Compound; Symmetry; Case; Method; Result
Sr3CaO4; Pm-3m; H substituting for O (next to 2 Ca and 4 Sr), 1 in 16; HSE06 hybrid DFT; "calculated width of the largest electronic gap close to EF 4.732 eV; calculated occupied-unoccupied gap 0.000 eV"
Ga5PAs3Sb; Cm, monoclinic; (010) slab, 8.1 Å film; HSE06 hybrid DFT; electron affinity (EA) 3.78 eV
SnSrS2; P21/m, monoclinic; (010) slab, 8.3 Å film; HSE12s; electron affinity (EA) 3.00 eV
Zn2Ca3Sr2; P-1, triclinic; neutral Ca vacancy defect (v(Ca)) (4-fold site), 35-atom cell; rev-vdW-DF2; near-Fermi-level density of states (DOS, window half-width ≈ 0.4 eV) 1.108 states/eV per atom